First-principles data

Task: estimate the r2SCAN meta-GGA result for a neutral Sn antisite on the Zn site (Sn_Zn) in SnZnSe2 in Pmmn (32-atom simulation cell).
Answer: mean outward shift of the defect site's first shell of neighbours 0.133 Å and largest shift of a host atom 0.690 Å

Task: estimate the r2SCAN meta-GGA result for a neutral Ag antisite on the Y site (Ag_Y) (site 2 of 2) in Y3Pd12Ag in P4/mmm (32-atom simulation cell).
Answer: mean outward shift of the defect site's first shell of neighbours -0.035 Å and largest shift of a host atom 0.077 Å

Q: What does DFT (PBEsol) give for a neutral missing Te atom (v_Te) (site 2 of 4) in Pb2SnSeTe2 in P1 (24-atom simulation cell)?
A: The mean outward shift of the defect site's first shell of neighbours is -0.118 Å and the largest shift of a host atom is 0.243 Å.

Task: estimate the r2SCAN meta-GGA result for a neutral Pt vacancy in PtSbS in P213 (24-atom cell).
Answer: mean outward shift of the defect site's first shell of neighbours -0.021 Å and largest shift of a host atom 0.114 Å